PBE0-D3(BJ) gives the gas-phase reaction CoEt(CO)4 → Co(CO)4 + Et a bond dissociation enthalpy, ΔH_298 of 142.6 kJ/mol and an entropy of reaction, ΔS<sub>rxn</sub> (T = 298 K, P = 1 bar) of 200 J/(mol K).
r2SCAN-D4//PBE0-D3(BJ) gives the gas-phase reaction CrCp(CO)2(NO) → Cr(CO)2(NO) + Cp (remark: not checked against measurements; the functionals disagree widely) a bond dissociation enthalpy, ΔH_298 of 469.1 kJ/mol.
CCSD(T)//PBE0-D3(BJ) predicts that the gas-phase reaction WF3Cl3 → WF2Cl3 + F has a bond dissociation enthalpy, ΔH_298 of 392.4 kJ/mol.
r2SCAN-D4//PBE0-D3(BJ) predicts that the gas-phase reaction HfCl3(NHiPr) → HfCl3 + NHiPr (remark: not checked against measurements) has a bond dissociation enthalpy, ΔH_298 of 412.0 kJ/mol.
ωB97M(2)//PBE0-D3(BJ) predicts that the gas-phase reaction InCl2(OMe) → InCl(OMe) + Cl (remark: not checked against measurements) has a bond dissociation enthalpy, ΔH_298 of 364.0 kJ/mol.
ωB97M(2)//PBE0-D3(BJ) gives the gas-phase reaction InH3(NMe3) → InH3 + NMe3 (remark: this method missed its lab check) a bond dissociation enthalpy, ΔH_298 of 94.7 kJ/mol.
CCSD(T)//PBE0-D3(BJ) gives the gas-phase reaction Cr(vtms)(CO)5 → Cr(vtms)(CO)4 + CO (vtms: vinyltrimethylsilane) (remark: the program warned about an electronic state) a bond dissociation enthalpy, ΔH_298 of 122.2 kJ/mol.
ωB97M-V//PBE0-D3(BJ) gives the gas-phase reaction ZnCp2 → ZnCp + Cp (remark: not checked against measurements) a bond dissociation enthalpy, ΔH_298 of 247.3 kJ/mol, a Gibbs free energy of reaction at 298 K and 1 bar of 198 kJ/mol, a Gibbs free energy of reaction at 500 K and 1 bar of 162 kJ/mol and a Gibbs free energy of reaction at 700 K and 1 bar of 126 kJ/mol.
ωB97M(2)//PBE0-D3(BJ) predicts that the gas-phase reaction B(OiPr)3 → B(OiPr)2 + OiPr (remark: not checked against measurements) has a bond dissociation enthalpy, ΔH_298 of 571.7 kJ/mol.
PBE0-D3(BJ) gives the gas-phase reaction SiH3(OMe) → SiH2(OMe) + H a bond dissociation enthalpy, ΔH_298 of 366.0 kJ/mol and an entropy of reaction, ΔS<sub>rxn</sub> (T = 298 K, P = 1 bar) of 123 J/(mol K).
PBE0-D3(BJ) predicts that the gas-phase reaction AlCl2(StBu) → AlCl2 + StBu (remark: not checked against measurements) has a bond dissociation enthalpy, ΔH_298 of 361.1 kJ/mol and an entropy of reaction, ΔS<sub>rxn</sub> (T = 298 K, P = 1 bar) of 182 J/(mol K).
ωB97M(2)//PBE0-D3(BJ) gives the gas-phase reaction AsH2(tBu) → AsH(tBu) + H a bond dissociation enthalpy, ΔH_298 of 310.9 kJ/mol.
r2SCAN-D4//PBE0-D3(BJ) predicts that the gas-phase reaction TiF(OMe)3 → Ti(OMe)3 + F has a bond dissociation enthalpy, ΔH_298 of 588.6 kJ/mol.
PBE0-D3(BJ) predicts that the gas-phase reaction AlCl(OH)2 → Al(OH)2 + Cl (remark: not checked against measurements) has a bond dissociation enthalpy, ΔH_298 of 483.2 kJ/mol and an entropy of reaction, ΔS<sub>rxn</sub> (T = 298 K, P = 1 bar) of 127 J/(mol K).
r2SCAN-D4//PBE0-D3(BJ) predicts that the gas-phase reaction TaCl4Br → TaCl3Br + Cl has a bond dissociation enthalpy, ΔH_298 of 361.9 kJ/mol.
PBE0-D3(BJ) predicts that the gas-phase reaction Sr(acnac)2 → Sr(acnac) + acnac (acnac: 4-methylamino-3-penten-2-onato) (remark: not checked against measurements) has a bond dissociation enthalpy, ΔH_298 of 423.3 kJ/mol and an entropy of reaction, ΔS<sub>rxn</sub> (T = 298 K, P = 1 bar) of 197 J/(mol K).
CCSD(T)//PBE0-D3(BJ) gives the gas-phase reaction BH2(iBu) → BH2 + iBu (remark: not checked against measurements) a bond dissociation enthalpy, ΔH_298 of 426.9 kJ/mol.
r2SCAN-D4//PBE0-D3(BJ) predicts that the gas-phase reaction SnCl4(PH3) → SnCl4 + PH3 (remark: not checked against measurements) has a bond dissociation enthalpy, ΔH_298 of 13.6 kJ/mol.
ωB97M-V//PBE0-D3(BJ) predicts that the gas-phase reaction Zr(OMe)4(SMe2) → Zr(OMe)4 + Me2S (remark: not checked against measurements) has a bond dissociation enthalpy, ΔH_298 of 39.6 kJ/mol, a Gibbs free energy of reaction at 298 K and 1 bar of -6 kJ/mol, a Gibbs free energy of reaction at 500 K and 1 bar of -39 kJ/mol and a Gibbs free energy of reaction at 700 K and 1 bar of -70 kJ/mol.
r2SCAN-D4//PBE0-D3(BJ) predicts that the gas-phase reaction Ag(hfac)(py) → Ag(hfac) + pyridine (hfac: hexafluoroacetylacetonato, py: pyridine) (remark: not checked against measurements) has a bond dissociation enthalpy, ΔH_298 of 130.1 kJ/mol.
PBE0-D3(BJ) predicts that the gas-phase reaction Ti(SiH3)Cl3 → TiCl3 + SiH3 (remark: not checked against measurements) has a bond dissociation enthalpy, ΔH_298 of 158.5 kJ/mol and an entropy of reaction, ΔS<sub>rxn</sub> (T = 298 K, P = 1 bar) of 157 J/(mol K).
ωB97M(2)//PBE0-D3(BJ) gives the gas-phase reaction ReCp(CO)2(NCMe) → ReCp(CO)2 + MeCN (NCMe: acetonitrile) (remark: not checked against measurements) a bond dissociation enthalpy, ΔH_298 of 180.6 kJ/mol.
r2SCAN-D4//PBE0-D3(BJ) gives the gas-phase reaction Sn(OH)4 → Sn(OH)3 + OH (remark: not checked against measurements) a bond dissociation enthalpy, ΔH_298 of 350.7 kJ/mol.
ωB97M-V//PBE0-D3(BJ) predicts that the gas-phase reaction WMe5 → WMe4 + Me has a bond dissociation enthalpy, ΔH_298 of 167.6 kJ/mol, a Gibbs free energy of reaction at 298 K and 1 bar of 123 kJ/mol, a Gibbs free energy of reaction at 500 K and 1 bar of 91 kJ/mol and a Gibbs free energy of reaction at 700 K and 1 bar of 60 kJ/mol.
r2SCAN-D4//PBE0-D3(BJ) predicts that the gas-phase reaction Zr(OMe)4(C2H4) → Zr(OMe)4 + C2H4 (remark: not checked against measurements; a ligand is only loosely held) has a bond dissociation enthalpy, ΔH_298 of 11.8 kJ/mol.
ωB97M-V//PBE0-D3(BJ) predicts that the gas-phase reaction Rh(iPr-amd)(cod) → Rh(cod) + iPr-amd (cod: 1,5-cyclooctadiene, iPr-amd: N,N'-diisopropylacetamidinato) (remark: not checked against measurements) has a bond dissociation enthalpy, ΔH_298 of 376.5 kJ/mol, a Gibbs free energy of reaction at 298 K and 1 bar of 310 kJ/mol, a Gibbs free energy of reaction at 500 K and 1 bar of 263 kJ/mol and a Gibbs free energy of reaction at 700 K and 1 bar of 215 kJ/mol.
ωB97M(2)//PBE0-D3(BJ) predicts that the gas-phase reaction TaCl4(OtBu) → TaCl3(OtBu) + Cl has a bond dissociation enthalpy, ΔH_298 of 382.1 kJ/mol.
ωB97M(2)//PBE0-D3(BJ) predicts that the gas-phase reaction W(CO)5(PF3) → W(CO)4(PF3) + CO (remark: this method missed its lab check) has a bond dissociation enthalpy, ΔH_298 of 198.9 kJ/mol.
PBE0-D3(BJ) predicts that the gas-phase reaction SnH3(NMe2) → SnH3 + NMe2 (remark: not checked against measurements) has a bond dissociation enthalpy, ΔH_298 of 236.8 kJ/mol and an entropy of reaction, ΔS<sub>rxn</sub> (T = 298 K, P = 1 bar) of 169 J/(mol K).
r2SCAN-D4//PBE0-D3(BJ) predicts that the gas-phase reaction TeCl(NEt2) → TeCl + NEt2 (remark: not checked against measurements; spin-orbit coupling is treated only roughly) has a bond dissociation enthalpy, ΔH_298 of 174.0 kJ/mol.
ωB97M(2)//PBE0-D3(BJ) predicts that the gas-phase reaction GeH3(NEtMe) → GeH3 + NEtMe (remark: not checked against measurements) has a bond dissociation enthalpy, ΔH_298 of 301.0 kJ/mol.
r2SCAN-D4//PBE0-D3(BJ) predicts that the gas-phase reaction Co(CO)2(NO)(NH3) → Co(CO)2(NO) + NH3 (remark: this method missed its lab check; the program warned about an electronic state) has a bond dissociation enthalpy, ΔH_298 of 112.3 kJ/mol.